crystal & symmetry & functional & result \\
\hline
LiCaN & P4$_2$/mmc, no. 131 & DFT-r2SCAN & calculated density 2.189 g/cm^3; nearest-neighbor distance averaged over all atoms 2.094 Å; length of lattice vector a 3.796 Å; lattice parameter c 6.424 Å; mean distance d$_{avg}$ of the 4 nearest atoms from the Ca site 2.487 Å \\
ZnCd$_2$S$_2$Se & Imm2, no. 44 & DFT-r2SCAN & calculated density 4.912 g/cm^3; nearest-neighbor distance averaged over all atoms 2.473 Å; length of lattice vector a 4.065 Å; cell length b 4.101 Å; lattice parameter c 17.57 Å; mean distance d$_{avg}$ of the 4 nearest atoms from the Zn site 2.420 Å \\
TaAg$_2$In & P4mm, no. 99 & DFT-r2SCAN & calculated density 11.62 g/cm^3; nearest-neighbor distance averaged over all atoms 2.916 Å; length of lattice vector a 2.964 Å; lattice parameter c 8.320 Å; mean distance d$_{avg}$ of the 12 nearest atoms from the Ta site 2.960 Å \\
Zr$_8$AgAuGa$_2$ & P422, no. 89 & DFT-r2SCAN & calculated density 7.813 g/cm^3; nearest-neighbor distance averaged over all atoms 2.827 Å \\